Computed values

Compound, Symmetry, System, Functional, Remark, Result, lab value
tetragonal TaMoO₅, P4/nmm, -, AM05, -, density of states N(E) averaged over approximately EF ± 0.4 eV 0.352 states/eV per atom, -
rhombohedral V₇Cr₆, R-3m, +4.5% (0001) biaxial strain, DFT (r2SCAN), "doubtful: the average over energy may be far from the value at the Fermi level itself, and can even change the other way", density of states N(E) averaged over approximately EF ± 0.4 eV 0.956 states/eV per atom, -
tetragonal USbBi, P4/nmm, +1.2% (001) biaxial strain, LDA+SOC, -, density of states N(E) averaged over approximately EF ± 0.4 eV 1.769 states/eV per atom; maximum local spin moment 1.469 Bohr magnetons; max. abs. orbital moment on a single atom 2.818 Bohr magnetons, -
cubic U₃As₄, I-43d, -, MS0, -, density of states N(E) averaged over approximately EF ± 0.4 eV 1.685 states/eV per atom; spin polarization near EF 89.63 %; maximum local spin moment 1.948 Bohr magnetons, "ordered moment 1.71 μB (Th3P4 type, for U)"
monoclinic Co₇NiGe₄, C2/m, -, optPBE-vdW, -, density of states N(E) averaged over approximately EF ± 0.4 eV 1.117 states/eV per atom; spin polarization near EF -21.11 %; maximum local spin moment 0.938 Bohr magnetons, -
tetragonal Ag₁₂CuIn₃, P4/mmm, -, SOGGA, -, density of states N(E) averaged over approximately EF ± 0.4 eV 0.289 states/eV per atom, -
Y5ScNi2Zn4, C2/m, -, r²SCAN+rVV10+SOC, -, density of states N(E) averaged over approximately EF ± 0.4 eV 0.637 states/eV per atom, -
orthorhombic Al₃B₄N₅As₂, Imm2, -, mBEEF, -, density of states N(E) averaged over approximately EF ± 0.4 eV 0.106 states/eV per atom, -
tetragonal WCrO₆, P4/nmm, at 5 GPa, DFT (PBEsol), doubtful: the cell isn't fully relaxed, density of states N(E) averaged over approximately EF ± 0.4 eV 0.133 states/eV per atom, -
cubic FeIr₃, Pm-3m, uniaxial strain ∥ [001]: +0.8%, DFT (PBEsol), -, "density of states N(E) averaged over approximately EF ± 0.4 eV 1.104 states/eV per atom; maximum local spin moment 2.255 Bohr magnetons; E_MCA (positive: easy axis, negative: easy plane) -1.437 meV per atom; magnetocrystalline anisotropy constant K (K > 0 for an easy axis) -17.15 MJ/m³; orbital magnetic moment μL of the most magnetic species 0.111 Bohr magnetons; strain energy per atom 0.916 meV per atom", -
tetragonal HfCo₈, I4/mmm, antiferromagnetic order between adjacent (001) planes, DFT (r2SCAN), -, density of states N(E) averaged over approximately EF ± 0.4 eV 1.395 states/eV per atom; maximum local spin moment 1.435 Bohr magnetons, -
triclinic CoNiAl₁₂, P-1, -, hybrid DFT (HSE06), -, density of states N(E) averaged over approximately EF ± 0.4 eV 0.307 states/eV per atom, -